Simulation summary

| formula | case | method | remark | quadrupolar coupling constant of ⁹¹Zr [MHz] |
|---|---|---|---|---|
| monoclinic ZrO2 | zirconium interstitial, charge -1, spin 1/2, about C1 symmetry, nucleus: Zr with 7 O at 2.14 to 2.31 Å and 1 Zr at 2.67 Å, with the most spin | PBEsol on HSE06 geometries | not checked against measurements | 27.5 |